compound & space group & method & remark & ΔE_mix vs. P4mm TaNbCo3Al3 and P4mm WNbCo3Al3 [meV/atom] \\
\hline
TaWNb2Co6Al6 & I4mm, #107 & WC & doubtful: it includes the strain energy of another functional's geometry & -0.723 \\